When a sheet of WVS₄ (C2/m) (1L) is calculated with PBE+D3(BJ), the ΔEf is -0.86 eV atom⁻¹.

When RuCuAl₄ (P4/nmm) is calculated with DFT-PBE, the ΔEf is -0.26 eV atom⁻¹.

When ordered Ge₀.₇₅Si₀.₂₅ (C2/m) is calculated with SevenNet-l3i5 (machine-learned potential), the ΔEf is 0.01 eV atom⁻¹.

When YSc₃In₂N₆ (Pmm2) is calculated with DFT-PBEsol, the ΔEf is -1.26 eV atom⁻¹.

When a sheet of MoPI (P6₃mc) (1L) is calculated with r2SCAN+rVV10, the ΔEf is 0.08 eV atom⁻¹.

We ran MACE-MPA-0 (machine-learned potential) on GeTiO₄ (P4̄2₁m) and found that its ΔEf is -2.45 eV atom⁻¹.

When Sn2SiGe3 (Cm) is calculated with DFT-PBE, the ΔEf is 0.06 eV atom⁻¹.

We ran RPBE on FeCo₂Ni₂ (C2/m) (remark: doubtful: it includes the strain energy of another functional's geometry) and found that its ΔEf is 0.03 eV atom⁻¹.

When a sheet of NiSe (P4/nmm) (1L) is calculated with PBE+D3(BJ) (remark: doubtful), the ΔEf is -0.03 eV atom⁻¹.

We ran DFT-PBE on NiAs-type SnCu (P63/mmc) (remark: doubtful: it includes the strain energy of another functional's geometry) and found that its ΔEf is -0.01 eV atom⁻¹.

We ran PW91 on hexagonal Rb3Sb (P63/mmc) (remark: doubtful: it includes the strain energy of another functional's geometry) and found that its ΔEf is -0.51 eV atom⁻¹.

We ran PBE+D3 on SiGe₂N₄ (P2₁/m) (remark: doubtful: it includes the strain energy of another functional's geometry) and found that its ΔEf is -0.41 eV atom⁻¹.

When Bi₂Sb₄Te₉ (C2/m) is calculated with PET-OMat-S+D3(BJ) (machine-learned potential), the ΔEf is -0.16 eV atom⁻¹.

When MgZn4O5 (I4/mmm) is calculated with r2SCAN+D3(BJ)-ATM (remark: doubtful: it includes the strain energy of another functional's geometry), the ΔEf is -1.85 eV atom⁻¹.

We ran MACE-MPA-0+D3(BJ) (machine-learned potential) on high-temperature clinoenstatite (MgSiO₃) and found that its ΔEf is -3.04 eV atom⁻¹. Measurements on MgSiO3 (α1) find a formation enthalpy of -1548.9 kJ/mol (298 K).

We ran DFT-PBE on α-ZnP₂ (P4₃2₁2) (remark: doubtful: it includes the strain energy of another functional's geometry) and found that its ΔEf is -0.27 eV atom⁻¹. In experiments on ZnP2 (P43212), the formation enthalpy is -101.7 kJ/mol (tetragonal, 298 K).